Computed values

Compound, Case, Functional, Remark, Al 2p3/2 chemical shift referenced to Al bonded to 3 C in trimethylaluminum (TMA) vapor [eV]
fluorinated monoclinic HfO2(-111) surface (18.3 F/nm²), "Al atom (bonded to 2 C, and to F of the surface) of intact adsorbed AlMe3, coverage 0.76 per nm²", PBEsol ΔSCF on r2SCAN+rVV10 geometries, "not checked against measurements; the surface is metastable, as it has a lower form; partly dissociated, with a bond stretched by over 18%; at best metastable, as a reacted form is lower; a bond of the surface opens", 0.92